DFT results

1. CoNaN [Cmcm, #63]: DFT (r2SCAN) ρ 2.93 g cm⁻³, E_coh per atom 3.41 eV per atom
2. Th2GdO5F [P-3m1, #164]: DFT (r2SCAN) ρ 9.22 g cm⁻³, formation energy with respect to competing phases 5 meV per atom, E_coh per atom 7.60 eV per atom
3. Hf5Y2O13 [P1, #1]: DFT-PBE ρ 8.72 g cm⁻³, formation energy with respect to competing phases 22 meV per atom, E_coh per atom 7.54 eV per atom
4. Ni2CdO4 [I41/amd, #141]: r2SCAN+U+rVV10 ρ 6.42 g cm⁻³, formation energy with respect to competing phases 33 meV per atom
5. Cu2KRbF6 [P4/m, #83]: DFT (r2SCAN) ρ 4.43 g cm⁻³, formation energy with respect to competing phases 0 meV per atom, E_coh per atom 3.85 eV per atom
6. NiHfTe [P4/nmm]: DFT-PBE ρ 9.41 g cm⁻³, formation energy with respect to competing phases 265 meV per atom, E_coh per atom 4.93 eV per atom, DOS at E_F 0.63 per eV per atom
7. CrMnKF6 [F-43m, #216]: DFT-PBE ρ 3.25 g cm⁻³, E_coh per atom 4.39 eV per atom [measured: CrMnKF6 (tetragonal): density = 3.377 g/cm³ (X-ray density)]
8. Si3Br2Cl5 [P-1, #2]: r2SCAN+D4 ρ 2.49 g cm⁻³, formation energy with respect to competing phases 193 meV per atom
9. Mn4RuPd3 [I4/mmm]: DFT (r2SCAN) ρ 9.21 g cm⁻³, formation energy with respect to competing phases 75 meV per atom, E_coh per atom 4.30 eV per atom, DOS at E_F 0.76 per eV per atom
10. Tl4AgInTe4 [I222]: DFT-PBEsol ρ 7.67 g cm⁻³
11. NiDy2KO5 [P21/c, #14]: r2SCAN+U ρ 7.22 g cm⁻³
12. SnMnF6 [Fm-3m, #225]: r2SCAN+U ρ 3.54 g cm⁻³, formation energy with respect to competing phases 11 meV per atom [measured: SnMnF6 (LiSbF6 type, R-3): density = 3.98 g/cm³ (pycnometry)]
13. Na5Mn2BiP2 [Cmcm]: r2SCAN+rVV10 ρ 3.31 g cm⁻³, formation energy with respect to competing phases 61 meV per atom, E_coh per atom 2.78 eV per atom
14. Ga3Co2Ca [Cmcm, #63]: DFT (r2SCAN) ρ 6.20 g cm⁻³, formation energy with respect to competing phases 25 meV per atom, E_coh per atom 3.68 eV per atom, DOS at E_F 0.52 per eV per atom
15. InTlP2Se6 [P-1, #2]: DFT (r2SCAN) ρ 5.03 g cm⁻³, formation energy with respect to competing phases -11 meV per atom, E_coh per atom 3.02 eV per atom
16. CoFe3MnB5 [P21/m, #11]: DFT (r2SCAN) ρ 6.93 g cm⁻³, formation energy with respect to competing phases 29 meV per atom, E_coh per atom 5.58 eV per atom, DOS at E_F 0.42 per eV per atom
17. ZnCaF4 [I41/a, #88]: DFT-PBE ρ 3.76 g cm⁻³, formation energy with respect to competing phases 2 meV per atom, E_coh per atom 4.38 eV per atom
18. Mn2Ba2P2O [R-3m, #166]: DFT (r2SCAN) ρ 4.91 g cm⁻³, formation energy with respect to competing phases 100 meV per atom, E_coh per atom 4.32 eV per atom, DOS at E_F 0.11 per eV per atom
19. Na3AgP2O8 [C2/m, #12]: DFT (r2SCAN) ρ 3.67 g cm⁻³, E_coh per atom 4.52 eV per atom
20. IrRh6B3 [Cmc21, #36]: DFT (r2SCAN) ρ 12.00 g cm⁻³, formation energy with respect to competing phases 44 meV per atom, E_coh per atom 6.07 eV per atom, DOS at E_F 0.94 per eV per atom
21. NaRuO3 [Cmcm]: DFT (r2SCAN) ρ 5.19 g cm⁻³, formation energy with respect to competing phases 41 meV per atom, E_coh per atom 4.55 eV per atom
22. MnO2 [C2/m, #12]: DFT (r2SCAN) ρ 3.28 g cm⁻³, formation energy with respect to competing phases 64 meV per atom, E_coh per atom 4.91 eV per atom [measured: MnO2 (pyrolusite, P42/mnm): density = 5.234 g/cm³ (X-ray); MnO2 (tetragonal, P42/mnm): cohesive energy = 4.4716 eV per atom (0 K)]
23. Tl3PtI [Pm-3m, #221]: r2SCAN+rVV10 ρ 10.16 g cm⁻³, formation energy with respect to competing phases -36 meV per atom, E_coh per atom 3.33 eV per atom, DOS at E_F 0.11 per eV per atom
24. Zn3MgTe4 [P-4m2, #115]: r2SCAN+rVV10 ρ 5.17 g cm⁻³, formation energy with respect to competing phases 9 meV per atom, E_coh per atom 2.76 eV per atom
25. Na2UF8 [I4/mmm]: r2SCAN+U ρ 4.58 g cm⁻³, formation energy with respect to competing phases -52 meV per atom
26. FeBa2TlO5 [P4/mmm, #123]: r2SCAN+U ρ 7.33 g cm⁻³, formation energy with respect to competing phases 70 meV per atom
27. La2Ni2O5 [C2/c]: r2SCAN+U ρ 6.88 g cm⁻³, formation energy with respect to competing phases 92 meV per atom
28. Th2SiTe2 [R-3m, #166]: r2SCAN+rVV10 ρ 7.22 g cm⁻³, formation energy with respect to competing phases 185 meV per atom, E_coh per atom 5.55 eV per atom
29. Be3Cr2Si [Cmcm, #63], no spin: DFT (r2SCAN) ρ 4.69 g cm⁻³, E_coh per atom 4.01 eV per atom, DOS at E_F 0.564 per eV per atom
30. InCuSe2 [Pna21, #33]: DFT (r2SCAN) ρ 5.68 g cm⁻³, formation energy with respect to competing phases 7 meV per atom, E_coh per atom 3.39 eV per atom [measured: InCuSe2 (I-42d): cohesive energy = 3.239 eV per atom (heat of atomization); InCuSe2 (chalcopyrite, I-42d): density = 5.77 g/cm³]
31. IrLaLiO5 [P-1, #2]: DFT (r2SCAN) ρ 7.48 g cm⁻³, formation energy with respect to competing phases 86 meV per atom, E_coh per atom 5.28 eV per atom
32. LuHoO3 [R32, #155]: optB86b-vdW ρ 9.23 g cm⁻³, formation energy with respect to competing phases 41 meV per atom